We ran GGA-PBEsol on a (010)-oriented orthorhombic Cd₆SSe₅ surface (#65) (16.8 Å thick film) (remark: doubtful) and found that its work function Φ is 5.1 eV.
When a (11-20)-oriented rhombohedral Ca₃La₂ surface (#166) (5.6 Å thick film) is calculated with HISS, the calculated electronic band gap is 0.0 eV.
When a (110)-oriented Heusler TiNi₂Sn surface (8.5 Å thick film) is calculated with WC, the work function Φ is 4.2 eV.
We ran PBEsol+DMFT on CoPtNi2 (I-4m2) and found that its largest paramagnetic-state d-shell local moment at long times is 1.431 Bohr magnetons and its largest instantaneous d-electron local moment is 1.837 Bohr magnetons.
When a sheet of Sb2OSSe (C2/m) (2 layers) is calculated with mBEEF, the valence band maximum below the vacuum level is 5.6 eV.
When the (110) surface of Hf5In3 (P4/mmm) (10.9 Å film) is calculated with r²SCAN, the specific surface energy is 1.6 J m-2.
When ZnIn2VO6 (P1) is calculated with r²SCAN, the largest local spin magnetic moment μ_spin is 0.817 Bohr magnetons.
We ran PBEsol+DMFT on the (110) surface of beta-RbCrCl3 (C2/m) (12.0 Å film) (remark: not the ground state; doubtful: the cells may differ in a second way, such as a distortion that only some of them made, so their differences needn't come from the stated change) and found that its calculated electronic band gap is 2.0 eV.